Si–O bond-breaking reaction of the SiO<sub>2</sub> model cluster SiF<sub>3</sub>-OSiH<sub>3</sub> with HO<sub>2</sub>⁻ (O–O bond retained) in water, 3 further explicit waters, etchant at 1 mol/L, associative path | r2SCAN-D4/SMD//B3LYP-D4 (remark: this method missed its lab check; the change with temperature is unreliable) | log10(k<sub>Eyring</sub>/s⁻¹) per bond at 80 °C with 1 mol/L etchant: 5.5